Computed values

amorphous Hf76Al12Zr12 oxide | r2SCAN+rVV10 (remark: a learned potential made the glass) | average Born effective charge of Al 3.05 e | average Born effective charge of Hf 5.00 e | average Born effective charge of O -2.46 e | average Born effective charge of Zr 5.06 e